Calculated properties

formula & case & functional & remark & onset of the O K-edge absorption (where the cross-section reaches 0.25 Mb) [eV] & centroid of the O K-edge absorption (over 528 to 548 eV) [eV] & peak energy of the O K-edge absorption (1st of 2 peaks) [eV] & peak energy of the O K-edge absorption (2nd of 2 peaks) [eV] \\
\hline
low-density non-crystalline InGaZnO$_4$ (mass density 5.53 g/cm³) & O atom (of a hydroxyl; neighbours In at 2.18 Å (which has 6 O), In at 2.25 Å (6 O); H at 0.967 Å; 0.97 Å from the defect) at interstitial H (charge +1; as a hydroxyl; nearest metals In at 2.7 Å, In at 2.8 Å, In at 3.0 Å, Ga at 3.2 Å and Ga at 3.3 Å), 1 eV broadening, energy scale calibrated to ZnO's measured peak & r2SCAN with half a core hole & such values missed their lab check; a learned potential made the glass; includes a lasting rearrangement of the glass & 532.80 & 539.74 & 536.0 & 540.1 \\